DFT-r2SCAN gives Ti3InN [Pm-3m] a cell volume per atom of 14.8 A^3/atom.